When Bi-doped InSb (F-43m, 4.5×10²⁰ cm⁻³, 3.12% of Sb sites substituted) (periodically repeated neutral impurity, at the pure host's r2SCAN+rVV10 lattice constants, SOC not included) is calculated with r²SCAN (remark: not checked against measurements), the CB group velocity divided by that of the pristine host, corrected for supercell folding and taken at the level one electron per impurity atom would reach is 1.01, the spectral weight of the unfolded conduction band at the level corresponding to one electron per dopant is 99 %, the fraction of conduction-band weight on bismuth at the level one electron per dopant would fill to is 1.4 % and the fraction of the conduction band on the replaced host atom prior to doping, at the filling level for one electron per dopant is 1.4 %.
When the reaction Si2H6(g) → SiH3* + SiH3* (dissociative adsorption; SiH3 goes to the Al adatom and SiH3 to the Al rest atom) at an adatom and the nearest rest atom (bare Al and bare Al) on bare AlN(0001) with a (2×2) Al adatom reconstruction (simulation cell of area 1.00 nm²) is calculated with HSE06-D3(BJ)//r2SCAN+rVV10 (remark: not checked against measurements; one fragment hasn't reached its own site; other bonds change too; the product isn't quite the equation's), the reaction energy ΔE_r with respect to the isolated reactants is -2.07 eV.
When an In atom (bonded to 6 O at 2.11 to 2.25 Å) in amorphous In-Ga-Zn oxide (In:Ga:Zn = 3:2:1) (defect-free, quenched sample 3) is calculated with LAK on r2SCAN geometries (remark: such values missed their lab check, which had only other elements; a learned potential made the glass), the ¹¹⁵In nuclear quadrupole coupling constant (C_Q) is 206 MHz.
When an extra C atom in amorphous Ta2N (mean over cells, without zero-point energy) is calculated with r²SCAN (remark: not checked against measurements; a most stable site has a host atom moved to another place, and a lower one may have been missed; a learned potential made the glass), the lowest-energy-site solution energy per atom vs. diamond is -1.42 eV.
When the reaction Ir(EtCp)(cod)* → Ir(cyclo[CCH2CH2CHCHCH2CH2CH])(EtCp)* + H* on Ir(100) (cod: 1,5-cyclooctadiene) is calculated with harmonic transition-state theory on optB88-vdW//rev-vdW-DF2 (remark: the same calculation in rev-vdW-DF2 missed its lab check on barriers), the 200 °C forward rate constant, log10(k/s⁻¹) is 7.6, the 300 °C forward rate constant, log10(k/s⁻¹) is 8.6, the 400 °C forward rate constant, log10(k/s⁻¹) is 9.3 and the log10 of the reactive sticking coefficient at 300 °C is 0.0.
We ran r2SCAN+rVV10//rev-vdW-DF2 on SiCl4 adsorbed on Ru/Si-terminated CsCl-type RuSi(110) precovered with 3.1 PF3 per nm² (0.97 nm² cell) (remark: the same calculation in rev-vdW-DF2 missed its lab check on clean surfaces) and found that its E_ad (negative = bound) is -0.64 eV and its change in adsorption energy relative to the clean surface (positive = weaker binding) is -0.11 eV.
We ran rev-vdW-DF2 on the band of the O-H stretch of hydrogen-bonded OH bonded to Si (one mode per cell) at the reacting site before the step O-MoCl3(OH)* + H2O → O-MoCl2(OH)2* + HCl (earlier: MoCl5 binds at O-H and loses Cl as HCl, then H2O replaces the grafted group's Cl with OH, releasing HCl) on Q³ α-cristobalite SiO₂(101) surface (4.9 SiOH nm⁻²) (simulation cell of 1.6 nm²) (remark: not checked against measurements) and found that its absolute IR intensity A per cell (E-field perpendicular to the surface) is 130 km/mol.
We ran ωB97M-V/SMD//B3LYP-D4 on the second intermediate in the aqueous cleavage of the Si-O bond of Si-OH at a corner of the cube Si8O12, whose other corners bear H (a cluster model of SiO2) by H3PO4 (3 further explicit waters, etchant at 1 mol/L, associative path; at this point: adduct) and found that its Si–O(leaving group) Wiberg bond index is 0.37, its net atomic charge of the silicon centre from intrinsic atomic orbitals is 1.89 e and its q_IAO(leaving O) is -0.70 e.
We ran r²SCAN on Cr on the Ge site (Cr_Ge) in rutile GeO₂ in #136 (spin-polarized, total moment 1 μB at charge state +1 and 2 μB at charge state 0) (remark: one charge would lose its carrier to a band; from an extrapolated curve; such values missed their lab check) and found that its E_rel (q = +1, from the q = 0 geometry) is 0.65 eV and its Huang–Rhys factor in charge state +1, starting from the geometry of charge state 0 is 8.7.
We ran transition-state theory on r2SCAN+rVV10 on the reaction Si-Si + H2 → Si-H + H-Si of one molecule with one Si-Si bond in a-SiOₓ (x = 1.5, Si₄₄O₆₆ model) (at one 2.41 Å bond picked as typical, with the attacked Si bonded to 4 Si, and the leaving Si to 2 O and 2 Si at angles of 102°, 110° and 118° to the bond) (remark: not checked against measurements; the glass is a bond-switching model; other bonds change too; no tunnelling or back reaction) and found that its log₁₀(k_0/s⁻¹) at 900 °C, with the zero-point term absorbed into the prefactor k_0 is 9.3.
We ran r2SCAN on r2SCAN+rVV10 geometries on a Si atom (in Cl2HSi; bonded to H and 2 Cl, and to 4 Cu of the surface) of reacted SiHCl3 (split into Cl2HSi (on Cu) and Cl (on Cu)) on uncovered (100) face of copper (at a coverage of 0.99/nm²) (remark: other products may be lower) and found that its Q_Bader of Si (ground state) is 1.75 e, its q_Bader(Si) with the core hole (hole charge included) is 0.92 e and its screening electrons gained by the adsorbate with the core hole (Bader count, which overstates charge transfer) is 1.05.
When Ag on the B site (Ag_B) in c-AsB is calculated with r²SCAN (remark: the spin is unsure; this charge state isn't settled), the local magnetic moment on the Ag atom in charge state +1, within its PAW sphere is 0.14 μ_B.
When Zn on Ga's site at the As core of the perfect 60° dislocation in GaAs in F-43m (Burgers vector 1/2⟨110⟩, line along ⟨110⟩, glide plane (111), core structure: glide set, with a 5/7 ring and a single period, one defect per 16.0 Å of line) is calculated with r²SCAN (remark: this method missed its lab check in Si; includes the potential of a charged line, which depends on the cell), the dislocation binding energy of the defect with charge -1, positive if attractive is 0.26 eV.
We ran rev-vdW-DF2 on the reaction HI* → H* + I* on Al-terminated Al3Ti(110) precovered with 6.4 I per nm² (1.4 nm² cell) (remark: this method missed its lab check on clean surfaces' barriers; the layer has a lower arrangement that the search missed) and found that its transition-state energy relative to the adsorbed reactant is 0.64 eV, its E_a,app (from the gas-phase reactant) is 0.36 eV and its change in apparent activation energy relative to the clean surface, both measured from the gas phase is 0.68 eV.
When a short-circuited metal-insulator-metal stack of Ru(0001), tetragonal P42/nmc ZrO₂(100) and Ru(0001) (8 cation planes thick, clamped to the polar phase's lattice, pseudocubic indices, fourfold axis in the plane along the polar phase's long axis, hcp Ru strained to fit the film, abrupt single-domain model) is calculated with LDA on r2SCAN+rVV10 geometries (remark: not checked against measurements; the electrode is strained by up to 5.5%; the film's middle turned polar), the total energy referenced to the corresponding polar-phase capacitor is 31 meV per formula unit.
We ran HSE06 on r2SCAN+rVV10 geometries on antipolar orthorhombic (Pbca) ZrO₂ co-doped with 6.25 cat.% Sc and 3.12 cat.% W (no applied stress, one SQS realization with cell contents Zr₂₉Sc₂WO₆₄) (remark: not checked against measurements) and found that its highest occupied level relative to that of the polar Pca2_1 phase, aligned at the anions is -0.13 eV and its CBO with respect to the polar Pca21 phase, aligned at the anions is -0.10 eV.
When the reaction SiCH3* → CH3* + Si* on Si-terminated TaSi2(10-12) precovered with 11.8 Si per nm² (A = 1.53 nm²) is calculated with rev-vdW-DF2 (remark: this method missed its lab check on clean surfaces' barriers; the surface itself rearranges; the barrier may be too high, as the path starts above the reactants' lowest state), the transition-state energy relative to the adsorbed reactant is 1.81 eV and the reverse barrier referenced to the products adsorbed separately is 2.20 eV.
When MoCl₄(ads) on Si-precovered Mo(321) with an Si areal density of 5.4 × 10^14 cm⁻² (A = 1.11 nm²) is calculated with rev-vdW-DF2 (remark: this method missed its lab check on clean surfaces; it may split as it lands; an adsorbed state may be short-lived), the change in adsorption energy relative to the clean surface (positive = weaker binding) is 2.15 eV.
When N on Si's site with added H near the interface of pseudomorphic Si0.75Ge0.25 on Si(001) (7.9 Å deep in Si₀.₇₅Ge₀.₂₅, measured from interface 1) is calculated with HSE06 (remark: one site in one model; the passivant doesn't stay bonded at the defect), the total spin magnetisation in charge state 0 is 0.00 μ_B.
When an O atom (bonded to 2 Ga and 2 Zn; 2.95 Å from the defect) at an O vacancy holding one H (charge -1; as H on metal; the missing O was bonded to 3 Ga; nearest metals Ga at 1.2 Å, Ga at 1.8 Å, Ga at 2.8 Å, Ga at 2.9 Å and Zn at 3.5 Å) in amorphous Ga-Zn-O with Ga:Zn = 2:1 is calculated with r²SCAN (remark: not checked against measurements; a learned potential made the glass; metals trap two of the electrons; without the cell's charged background, about 0.2 eV higher per unit of positive charge; with the core hole its sign may differ), the initial-state ΔBE(O 1s) vs. the O mean in the defect-free film is 0.04 eV and the initial-state chemical shift of the O 1s XPS binding energy from the same atom's defect-free value is -0.29 eV.
When O3 adsorbed on bare diamond(100), with symmetric dimers (2×1) (coverage 0.99 per nm², intact) is calculated with RPBE-D3//r2SCAN+rVV10 (remark: the same calculation in r2SCAN+rVV10 missed its lab check), the energy of adsorption, negative when adsorption is favorable is -4.27 eV.
We ran HSE06 on Ag on the Mg site (Ag_Mg) in rock-salt MgO (charge +2, spin 1/2, about D4h symmetry, nucleus: Mg with 6 O at 2.04 to 2.11 Å, 4.28 Å from the atom with the most spin, mean of 2 alike) (remark: the isotropic part lacks core polarization) and found that its smallest-magnitude principal value of the ²⁵Mg hyperfine tensor is -0.44 MHz, its intermediate-magnitude principal value of the ²⁵Mg hyperfine tensor is -0.44 MHz and its largest-magnitude ²⁵Mg A-tensor eigenvalue is -2.15 MHz.
When the protonolysis reaction W(OH)Cl₅(g) + H₂O(g) → W(OH)₂Cl₄(g) + HCl(g) is calculated with ωB97X-D3(BJ), the entropy of reaction at 298 K and 1 bar is -12.9 J/(mol K) and the reaction zero-point energy change ΔE_ZPE is -4.5 kJ/mol.
We ran r²SCAN on an O atom (bonded to 2 Ga and 1 Zn; 3.55 Å from the defect) at interstitial H (charge +1; as a hydroxyl; nearest metals Ga at 2.3 Å, Zn at 2.4 Å, Zn at 2.5 Å, Zn at 2.7 Å and Ga at 2.9 Å) in amorphous In-Ga-Zn oxide (In:Ga:Zn = 1:3:2) (remark: not checked against measurements; a learned potential made the glass; includes a lasting rearrangement of the glass; without the cell's charged background, about 0.2 eV higher per unit of positive charge; with the core hole its sign may differ) and found that its initial-state ΔBE(O 1s) vs. the O mean in the defect-free film is 0.99 eV and its initial-state chemical shift of the O 1s XPS binding energy from the same atom's defect-free value is 0.14 eV.
We ran r²SCAN on a Si dangling bond (backed by three Si, a centre of the Pb family) near the interface of SiO₂ layer on Si(001) (0.9 Å into the Si from interface 1, total charge 0, reaction: Si-Cl + H2O → Si-OH + HCl) (remark: one path at one site in one model; the products have a lower arrangement; not checked against measurements) and found that its E_TS − E_FS is 0.03 eV and its reaction energy ΔE_r (E_FS − E_IS) is 1.51 eV.
When Cu on Si's site in 3C-SiC in F-43m (net spin 3 μB at charge 0 and 2 μB at charge -1) is calculated with HSE06 (remark: the spin is unsure; the carrier changes its orbital on the way; from an extrapolated curve; such barriers missed their lab check, and real ones can be far lower), the E_b,n (classical, CC diagram, q = 0 before capture) is 0.33 eV and the classical hole capture barrier at charge -1 from the configuration coordinate diagram is 1.23 eV.
When diffusion of the Si vacancy along the coincidence interface of tetragonal WSi2(110) with Ta-terminated WC-type TaN(0001) (matched at 4:9 surface cells, rotated by 0.2°, TaN strained by 3.1% and 2.3%) is calculated with r²SCAN (remark: this method missed its lab check; an idealized interface), the energy of the defect at the boundary minus that of the same defect in bulk WSi₂ is -0.93 eV.
When the reaction Si2H6* → SiH3SiH2* + H* on Si-terminated Mo3Si(110) precovered with 17.7 F per nm² (1.35 nm² cell) is calculated with harmonic transition-state theory on r2SCAN+rVV10//rev-vdW-DF2 (remark: the same calculation in rev-vdW-DF2 missed its lab check on clean surfaces' barriers; the surface itself rearranges; the layer rearranges into a higher form than its reference, and a lower one may exist; an adsorbed state may be short-lived), the log10 of the reverse reaction rate per site in s⁻¹ at unit coverages and 300 °C is 5.1.
We ran HSE06 ΔSCF on r2SCAN geometries on a missing Se atom paired with a missing Se atom (v_Se–v_Se) in zinc-blende SeZn in #216 (charge +2, atom: Zn with 3 Se at 2.36 to 2.38 Å, 3.1 Å from the defect) (remark: such values missed their lab check, which had only other elements) and found that its Zn 2p core-electron binding energy shift (ΔCEBE) relative to the pristine lattice is 1.25 eV.
We ran LAK on r2SCAN geometries on GaAlAs2 (P-4m2) with Cd on 12.5% of the Ga sites (1.4×10²¹ cm⁻³) (ordered alloy, periodic array of neutral dopants, at the undoped r2SCAN lattice, no spin-orbit coupling) (remark: not checked against measurements) and found that its dopant-induced VB edge shift (host-core reference) is 0.195 eV, its remaining spectral weight at the top of the valence band is 88 %, its Cd contribution to the valence band maximum is 5.8 %, its energy shift of the bottom of the conduction band on doping, with the cores of the host atoms lined up is 0.191 eV, its remaining spectral weight at the bottom of the conduction band is 89 % and its Cd character of the CBM is 2.4 %.
When a C atom (in C5H16NSi, which has no bond to the surface; bonded to 3 H and N; C-N 1.48 Å) of reacted SiMe3(NMe2) (turned into C5H16NSi (with H from the slab, with no bond to the surface)) on amorphous Ta2O5 with 4.7 OH per nm² (coverage 0.79 per nm²) is calculated with PBEsol ΔSCF on r2SCAN+rVV10 geometries (remark: not checked against measurements; one small patch, and a learned potential made the glass; the surface is metastable, as it has a lower form; other products may be lower), the C 1s binding energy shift vs. C bound to 3 H and N in gas-phase DMATMS is 0.72 eV.
When an O atom (neighbours Zn at 1.91 Å (which has 4 O), Ga at 1.92 Å (4 O), In at 2.11 Å (3 O); 2.08 Å from the defect) at an O vacancy with one H 4.1 Å away (charge 0; as H on metal; the missing O was bonded to 1 In and 2 Ga; the metals nearest to the vacant site are In at 1.7 Å, Ga at 2.3 Å, Zn at 2.3 Å, Zn at 3.8 Å and Ga at 3.8 Å) in low-density a-InGaZnO₄ (ρ = 4.75 g/cm³) is calculated with r²SCAN (remark: not checked against measurements; a learned potential made the glass; this form is never the stable one in HSE06), the oxygen-17 isotropic hyperfine coupling (HFC) is -80.0 MHz, the smallest-magnitude ¹⁷O A-tensor principal component is -65.0 MHz, the principal ¹⁷O hyperfine coupling constant of intermediate magnitude is -66.0 MHz and the largest-magnitude principal value of the ¹⁷O hyperfine tensor is -108 MHz.